First-principles data

Q: What does PW91 give for the (0001) surface of beta-Si3N4 (space group P63/m) (7.3 Å film)?
A: The ionisation energy is 5.83 eV.

Q: What does PBE+D3 give for the (010) surface of InAlN2 (space group Pna21) (6.6 Å film)?
A: The ionisation energy is 5.55 eV.

Q: What does DFT (PBEsol) give for a (11-20)-oriented surface of ordered Cd0.5Zn0.5Te (space group #156) (thickness t = 8.8 Å)?
A: The ionisation energy is 5.39 eV.

Q: What does r2SCAN meta-GGA give for a (11-20)-oriented surface of ordered Cd0.5Zn0.5S0.5Se0.5 (space group #160) (thickness t = 4.0 Å)?
A: The ionisation energy is 6.20 eV.

Task: estimate the r2SCAN meta-GGA result for a 2D sheet of GeHfO3.
Answer: ionisation energy 6.11 eV

Q: What does r2SCAN meta-GGA give for a sheet of BiSbSeTe2?
A: The ionisation energy is 5.34 eV.

Task: estimate the DFT (PBEsol) result for a (010)-oriented surface of ordered In0.5Ga0.5N (space group #26) (thickness t = 5.8 Å).
Answer: ionisation energy 5.27 eV

Task: estimate the HSE06 hybrid DFT result for a (11-20)-oriented surface of ordered Cd0.5Zn0.5S (space group #160) (thickness t = 3.9 Å).
Answer: ionisation energy 6.68 eV